Computed values

r2SCAN+D3 predicts that As0.27Sb0.06Te0.509S0.161 glass (remark: a learned potential made the glass) has an energy of formation of 0.0430 eV/atom.
r²SCAN predicts that silicon oxynitride glass (N/(N+O) = 0.35) (remark: a learned potential made the glass) has an energy of formation of -2.151 eV/atom.
r²SCAN gives Si0.65Ta0.35O2.17 glass (remark: a learned potential made the glass) an energy of formation of -2.921 eV/atom.
r2SCAN+D3 predicts that Ga0.13Ge0.2Se0.563S0.107 glass (remark: a learned potential made the glass) has an energy of formation of -0.306 eV/atom.
r2SCAN+D3 gives amorphous Ge18Ga12Se70 (remark: a learned potential made the glass) an energy of formation of -0.260 eV/atom.
r2SCAN+D3 predicts that amorphous Si12Ge8Se56.8S23.2 (remark: a learned potential made the glass) has an energy of formation of -0.196 eV/atom.
r²SCAN predicts that Al0.5La0.2Sc0.15Si0.15O1.57 glass (remark: a learned potential made the glass) has an energy of formation of -3.317 eV/atom.
r2SCAN+D3 predicts that Ga0.15Ge0.31Se0.54 glass (remark: a learned potential made the glass) has an energy of formation of -0.297 eV/atom.
r2SCAN+D3 predicts that amorphous As39Sb20Se24.6Te16.4 (remark: a learned potential made the glass) has an energy of formation of 0.00903 eV/atom.
r²SCAN gives aluminum silicon oxynitride glass (Si/(Al+Si) = 0.4, N/(N+O) = 0.17) (remark: a learned potential made the glass) an energy of formation of -2.665 eV/atom.
r2SCAN+D3 gives Ge0.18Si0.16As0.13Te0.435Se0.095 glass (remark: a learned potential made the glass) an energy of formation of 0.00117 eV/atom.
r2SCAN+D3 gives Ge0.08As0.27Te0.65 glass (remark: a learned potential made the glass) an energy of formation of 0.0934 eV/atom.
r²SCAN predicts that silicon oxynitride glass (N/(N+O) = 0.33) (remark: a learned potential made the glass) has an energy of formation of -2.193 eV/atom.
r²SCAN predicts that Si0.71Al0.21Y0.08O1.86 glass (remark: a learned potential made the glass) has an energy of formation of -3.002 eV/atom.
r²SCAN gives Si0.71Al0.29O1.86 glass (remark: a learned potential made the glass) an energy of formation of -2.949 eV/atom.
r2SCAN+D3 predicts that Si0.115Sb0.24Se0.645 glass (remark: a learned potential made the glass) has an energy of formation of -0.255 eV/atom.